{"compound": "Ru(C2H5)Cp(CO)2 adsorbed on Ru(10-15) precovered with 1.8 (Cp) per nm²", "system": "1.69 nm² cell", "method": "optB88-vdW//rev-vdW-DF2", "remark": "the same calculation in rev-vdW-DF2 missed its lab check on clean surfaces", "adsorption energy, with more negative values meaning stronger binding [eV]": -3.19}
{"compound": "AlCpI adsorbed on Al/Cu-terminated η2-CuAl(001) (axes b < c < a)", "method": "rev-vdW-DF2", "remark": "this method missed its lab check; an adsorbate has partly split", "E_f (vs. Al(s), CH4(g), HI(g), H2(g)) [eV]": 3.49}